Cd$_2$AsPSe$_6$ (space group R3), 2D form, 4 layers by r2SCAN+D3(BJ) (remark: doubtful) => E$_{vac}$ − E$_{VBM}$ 6.17 eV
Mg3CdZn2S6 (space group C2) by PBEsol => bulk modulus 65 GPa
TiGeSi (space group C2/c), (001) surface, 8.6 Å film by PBEsol => mean nearest-neighbor separation 2.528 Å, vertical distance between the film's topmost and bottommost nuclei 6.824 Å, minimum atomic pair distance r$_{min}$ 2.442 Å
Nb4Co4Sn3Pb (space group P-43m) by PW91 (remark: doubtful: it includes the strain energy of another functional's geometry) => enthalpy of mixing ΔH$_{mix}$ from the F$\bar{4}$3m end members NbCoSn and NbCoPb 0.988 meV/atom
rock-salt SrTe (space group Fm-3m), (110) surface, 4.8 Å film by PBE => surface formation energy 0.46 J m⁻²
BaSrZr$_2$O$_6$ (space group Fm$\bar{3}$m) by PBE => calculated density 5.616 g cm⁻³, mean nearest-neighbor separation 2.277 Å, lattice parameter a 8.413 Å, mean bond length at the Ba site for 12-fold coordination 2.974 Å, mean bond length at the Sr site for 12-fold coordination 2.974 Å
BaSr2TiSn2O9 (space group P-3m1) by PBE => shear modulus (VRH average) 89.83 GPa, E$_{VRH}$ 224.2 GPa, second-order elastic constant C$_{11}$ 269.3 GPa, second-order elastic constant C$_{12}$ 87.75 GPa, second-order elastic constant C$_{13}$ 87.74 GPa, second-order elastic constant C$_{33}$ 267.4 GPa
Ni8CO (space group P4/mmm) by PBEsol => maximum atom-resolved spin moment 0.642 Bohr magnetons
ScTaFe$_2$ (110) (space group Fm$\bar{3}$m), 6.4 Å film by r2SCAN (remark: doubtful) => workfunction 4.29 eV
W$_4$SeTe$_7$ (space group Pm), Mo on the W site (Mo$_\text{W}$) (site 1 of 4), 1 in 8 by optB88-vdW (remark: doubtful: it includes the strain energy of another functional's geometry) => substitution energy E$_{sub}$ -0.63 eV
Ge3SiO8 (space group C2) by r2SCAN => lattice parameter a 7.050 Å, lattice constant b 7.043 Å, unit-cell parameter c 7.022 Å, angle between the a and c axes of the conventional cell 90.03 degrees
boron phosphide, neutral B vacancy defect (v$_\text{B}$) in a sheet, 32-atom cell, P-rich by LDA (remark: doubtful: it includes the strain energy of another functional's geometry) => formation enthalpy 4.40 eV